When Y2V3O9 (#4) is calculated with r2SCAN+U, the single-crystal elastic constant C11 is 268 GPa, the single-crystal elastic constant C12 is 117 GPa, the single-crystal elastic constant C13 is 115 GPa, the single-crystal elastic constant C22 is 260 GPa, the single-crystal elastic constant C23 is 102 GPa and the single-crystal elastic constant C33 is 260 GPa.

When KAsOF4 (#14) is calculated with r²SCAN, the single-crystal elastic constant C46 is -4.2 GPa.

When KYSiS4 (#4) is calculated with r²SCAN, the single-crystal elastic constant C44 is 9.0 GPa, the single-crystal elastic constant C55 is 12.6 GPa, the single-crystal elastic constant C66 is 18.7 GPa, the single-crystal elastic constant C15 is -8.8 GPa, the single-crystal elastic constant C25 is 0.0 GPa and the single-crystal elastic constant C35 is -1.0 GPa.

When HfTaN3 (#62) is calculated with r²SCAN, the single-crystal elastic constant C44 is 112 GPa, the single-crystal elastic constant C55 is 121 GPa and the single-crystal elastic constant C66 is 136 GPa.

When double perovskite Ca2MnWO6 is calculated with r2SCAN+U, the single-crystal elastic constant C11 is 232 GPa, the single-crystal elastic constant C12 is 102 GPa, the single-crystal elastic constant C13 is 95.6 GPa, the single-crystal elastic constant C22 is 247 GPa, the single-crystal elastic constant C23 is 104 GPa and the single-crystal elastic constant C33 is 223 GPa.

We ran r2SCAN+U on alpha-dicobalt diphosphate (#14) and found that its single-crystal elastic constant C44 is 57.5 GPa, its single-crystal elastic constant C55 is 57.6 GPa, its single-crystal elastic constant C66 is 56.9 GPa, its single-crystal elastic constant C15 is -16.4 GPa, its single-crystal elastic constant C25 is -17.0 GPa and its single-crystal elastic constant C35 is 7.3 GPa.

When CaAu2SnSe4 (#23) is calculated with r2SCAN+rVV10 (remark: elastically unstable), the single-crystal elastic constant C11 is 61.3 GPa, the single-crystal elastic constant C12 is 11.3 GPa, the single-crystal elastic constant C13 is 28.0 GPa, the single-crystal elastic constant C22 is 50.4 GPa, the single-crystal elastic constant C23 is 15.3 GPa and the single-crystal elastic constant C33 is 29.3 GPa.

When Sc4Te5S (#12) is calculated with r2SCAN+rVV10, the single-crystal elastic constant C46 is -3.0 GPa.

When C4H10I3NZr (#2) is calculated with r2SCAN+rVV10, the single-crystal elastic constant C44 is 4.2 GPa, the single-crystal elastic constant C55 is 6.1 GPa, the single-crystal elastic constant C66 is 6.2 GPa, the single-crystal elastic constant C14 is 0.6 GPa, the single-crystal elastic constant C15 is 0.4 GPa and the single-crystal elastic constant C16 is 2.2 GPa.

We ran r²SCAN on In2AlN3 (#36) and found that its single-crystal elastic constant C44 is 72.0 GPa, its single-crystal elastic constant C55 is 69.9 GPa and its single-crystal elastic constant C66 is 77.0 GPa.

When C24H26N4O6S2 (#2) is calculated with r2SCAN+rVV10, the single-crystal elastic constant C11 is 22.8 GPa, the single-crystal elastic constant C12 is 12.4 GPa, the single-crystal elastic constant C13 is 7.8 GPa, the single-crystal elastic constant C22 is 26.3 GPa, the single-crystal elastic constant C23 is 10.6 GPa and the single-crystal elastic constant C33 is 21.3 GPa.

We ran r²SCAN on Nb3Mn8Zn (Cm) and found that its single-crystal elastic constant C11 is 205 GPa, its single-crystal elastic constant C12 is 16.3 GPa, its single-crystal elastic constant C13 is 44.8 GPa, its single-crystal elastic constant C22 is 200 GPa, its single-crystal elastic constant C23 is 21.7 GPa and its single-crystal elastic constant C33 is 229 GPa.

We ran r2SCAN+rVV10 on SnIrSe4 (C2/m) and found that its single-crystal elastic constant C46 is -10.5 GPa.

We ran r²SCAN on lead pyroantimonate (#46) and found that its single-crystal elastic constant C44 is 59.5 GPa, its single-crystal elastic constant C55 is 91.2 GPa and its single-crystal elastic constant C66 is 79.7 GPa.

We ran r²SCAN on K2Ni3S4 (#70) and found that its single-crystal elastic constant C44 is 10.7 GPa, its single-crystal elastic constant C55 is 7.5 GPa and its single-crystal elastic constant C66 is 15.9 GPa.

When Sr2Rh2P (#15) is calculated with r²SCAN, the single-crystal elastic constant C46 is 9.9 GPa.

When Ge2B2O5 (P1) is calculated with r²SCAN, the single-crystal elastic constant C45 is -6.7 GPa, the single-crystal elastic constant C46 is 11.9 GPa and the single-crystal elastic constant C56 is 3.2 GPa.

We ran r²SCAN on Ti4AlSnC2 (#187) and found that its single-crystal elastic constant C11 is 307 GPa, its single-crystal elastic constant C12 is 76.3 GPa, its single-crystal elastic constant C13 is 67.9 GPa, its single-crystal elastic constant C33 is 285 GPa and its single-crystal elastic constant C44 is 111 GPa.

We ran r²SCAN on La2Cu3InGa4 (#115) and found that its single-crystal elastic constant C11 is 160 GPa, its single-crystal elastic constant C12 is 32.4 GPa, its single-crystal elastic constant C13 is 67.2 GPa, its single-crystal elastic constant C33 is 134 GPa, its single-crystal elastic constant C44 is 59.5 GPa and its single-crystal elastic constant C66 is 39.8 GPa.

We ran r²SCAN on Th2Al7 (#55) and found that its single-crystal elastic constant C44 is 58.3 GPa, its single-crystal elastic constant C55 is 65.0 GPa and its single-crystal elastic constant C66 is 49.8 GPa.

When AgAu7Sn2Sb2 (#139) is calculated with r²SCAN, the single-crystal elastic constant C11 is 96.6 GPa, the single-crystal elastic constant C12 is 76.0 GPa, the single-crystal elastic constant C13 is 63.2 GPa, the single-crystal elastic constant C33 is 128 GPa, the single-crystal elastic constant C44 is 16.2 GPa and the single-crystal elastic constant C66 is 27.8 GPa.

We ran r2SCAN+rVV10 on C8H7N5O2 (#2) and found that its single-crystal elastic constant C11 is 17.6 GPa, its single-crystal elastic constant C12 is 6.5 GPa, its single-crystal elastic constant C13 is 5.1 GPa, its single-crystal elastic constant C22 is 21.0 GPa, its single-crystal elastic constant C23 is 16.7 GPa and its single-crystal elastic constant C33 is 24.1 GPa.

We ran r2SCAN+U on KNiP3O9 (#146) and found that its single-crystal elastic constant C15 is -2.6 GPa.

We ran r²SCAN on La4N2Se2S (#12) and found that its single-crystal elastic constant C11 is 101 GPa, its single-crystal elastic constant C12 is 34.8 GPa, its single-crystal elastic constant C13 is 22.0 GPa, its single-crystal elastic constant C22 is 119 GPa, its single-crystal elastic constant C23 is 37.3 GPa and its single-crystal elastic constant C33 is 112 GPa.

We ran r²SCAN on Pd3Se2 (C2/c) (remark: elastically unstable) and found that its single-crystal elastic constant C44 is 2.7 GPa, its single-crystal elastic constant C55 is 9.9 GPa, its single-crystal elastic constant C66 is 31.6 GPa, its single-crystal elastic constant C15 is 3.2 GPa, its single-crystal elastic constant C25 is -4.4 GPa and its single-crystal elastic constant C35 is -15.0 GPa.

We ran r²SCAN on LaNiAsN (#129) and found that its single-crystal elastic constant C11 is 215 GPa, its single-crystal elastic constant C12 is 80.2 GPa, its single-crystal elastic constant C13 is 97.8 GPa, its single-crystal elastic constant C33 is 275 GPa, its single-crystal elastic constant C44 is 81.7 GPa and its single-crystal elastic constant C66 is 52.3 GPa.

We ran r²SCAN on La3Pd4Al2 (#12) and found that its single-crystal elastic constant C11 is 108 GPa, its single-crystal elastic constant C12 is 72.0 GPa, its single-crystal elastic constant C13 is 66.0 GPa, its single-crystal elastic constant C22 is 132 GPa, its single-crystal elastic constant C23 is 69.5 GPa and its single-crystal elastic constant C33 is 113 GPa.

When Li2(N2H4)(BH4)2 (#19) is calculated with r2SCAN+rVV10, the single-crystal elastic constant C11 is 40.8 GPa, the single-crystal elastic constant C12 is 13.5 GPa, the single-crystal elastic constant C13 is 7.6 GPa, the single-crystal elastic constant C22 is 33.4 GPa, the single-crystal elastic constant C23 is 6.6 GPa and the single-crystal elastic constant C33 is 22.0 GPa.

We ran r2SCAN+U+rVV10 on InCrF3 (#2) and found that its single-crystal elastic constant C45 is 4.9 GPa, its single-crystal elastic constant C46 is -4.9 GPa and its single-crystal elastic constant C56 is 2.5 GPa.

We ran r²SCAN on Cu3MnSe2S2 (#35) and found that its single-crystal elastic constant C11 is 72.5 GPa, its single-crystal elastic constant C12 is 30.3 GPa, its single-crystal elastic constant C13 is 21.7 GPa, its single-crystal elastic constant C22 is 65.7 GPa, its single-crystal elastic constant C23 is 22.4 GPa and its single-crystal elastic constant C33 is 76.1 GPa.

When Ca3Si2As4 (#15) is calculated with r²SCAN, the single-crystal elastic constant C46 is -3.3 GPa.

When Ti5In (#65) is calculated with r²SCAN, the single-crystal elastic constant C11 is 135 GPa, the single-crystal elastic constant C12 is 97.2 GPa, the single-crystal elastic constant C13 is 94.2 GPa, the single-crystal elastic constant C22 is 138 GPa, the single-crystal elastic constant C23 is 89.5 GPa and the single-crystal elastic constant C33 is 139 GPa.